| crystal | symmetry | case | functional | remark | result |
|---|---|---|---|---|---|
| trigonal Ga2SiTe | P3m1 | -1% biaxial strain in the (0001) plane | PET-OMat-S+D3(BJ) (machine-learned potential) | - | lowest optical phonon at the zone centre (negative if imaginary) 45.53 cm⁻¹ |
| orthorhombic TiSiO4 | Cmmm | - | rigid-ion Morse (force field) | - | lowest optical phonon at the zone centre (negative if imaginary) 37.97 cm⁻¹ |
| tetragonal YSc2AlN4 | P4mm | - | DFT (PBE) | - | lowest optical phonon at the zone centre (negative if imaginary) -224.1 cm⁻¹ |
| orthorhombic FeCoPd | Imm2 | - | EAM (force field) | - | lowest optical phonon at the zone centre (negative if imaginary) 135.5 cm⁻¹ |
| AlAs | - | +0.5% biaxial strain in the (001) plane | CHGNet 0.3.0 (machine-learned potential) | - | lowest optical phonon at the zone centre (negative if imaginary) 175.9 cm⁻¹ |
| orthorhombic Sn3GeC2 | Imm2 | - | DFT (PBE) | - | lowest optical phonon at the zone centre (negative if imaginary) 41.52 cm⁻¹ |
| rhombohedral ZnSiN2 | R3m | +0.5% biaxial strain in the (0001) plane | DFT (PBE) | - | lowest optical phonon at the zone centre (negative if imaginary) 165.9 cm⁻¹ |
| cubic Ba2ZrTiO6 | Fm-3m | - | DFT (PBE) | doubtful | lowest optical phonon at the zone centre (negative if imaginary) 84.64 cm⁻¹ |
| trigonal Hg2SSe | P3m1 | - | PET-OMat-S+D3(BJ) (machine-learned potential) | - | lowest optical phonon at the zone centre (negative if imaginary) 16.19 cm⁻¹ |
| hexagonal ThSi | P6_3/mmc | +3% uniaxial strain along [0001], other dimensions held | DFT (PBEsol) | - | lowest optical phonon at the zone centre (negative if imaginary) 60.73 cm⁻¹ |
| MgZn | Pmma | - | r2SCAN meta-GGA | - | lowest optical phonon at the zone centre (negative if imaginary) 86.36 cm⁻¹ |
| Ca2SnO4 | Pbam | - | DFT (PBE) | - | lowest optical phonon at the zone centre (negative if imaginary) 98.47 cm⁻¹; mean electronic relative permittivity 3.958; long-wavelength refractive index (mean over directions) 1.990 |
| tetragonal CaPbSn2O6 | P4/mmm | - | r2SCAN meta-GGA | - | lowest optical phonon at the zone centre (negative if imaginary) -121.8 cm⁻¹ |
| ScCu2InO4 | P-3m1 | +2% biaxial strain in the (0001) plane | MACE-MPA-0 (machine-learned potential) | - | lowest optical phonon at the zone centre (negative if imaginary) 36.23 cm⁻¹ |
| orthorhombic InCuNiSn | Pmm2 | - | PET-OMat-S (machine-learned potential) | - | lowest optical phonon at the zone centre (negative if imaginary) 34.98 cm⁻¹ |
| tetragonal NaNiFeAs2 | I-4m2 | - | PET-OMat-S (machine-learned potential) | - | lowest optical phonon at the zone centre (negative if imaginary) 122.2 cm⁻¹ |